Calculated properties

r2SCAN meta-GGA gives LuNiCd5 (Cmcm) a cell volume per atom of 20 Å^3/atom. r2SCAN with spin-orbit coupling gives rhombohedral K3TlF4 (R3m) a r²SCAN conduction-band-edge Rashba constant of 0.45 eV Å, a uniaxial spin fraction at the CB edge (r2SCAN) of 50 %, an overall single-axis fraction of the CBM spin texture (r2SCAN) of 50 % and a r2SCAN VBM valley splitting of 0.000 meV. r2SCAN meta-GGA predicts that Li3PtSi (R3m) has a net spin moment of 0.0 Bohr magnetons per atom. DFT (PBEsol) gives orthorhombic Th2Pd3Ge4 (Cmcm) a PBEsol orientation-averaged coefficient of linear thermal expansion α at 300 K in the full quasiharmonic approximation of 11.6 10⁻⁶/K and a fraction of the positive thermal expansion canceled by negative-Grüneisen modes at 300 K (PBEsol) of 0.0 %.